Calculations on the InSbO2(10-11) surface (#194) with r2SCAN yield an adsorption energy of whole H2 in r2SCAN of -0.07 eV.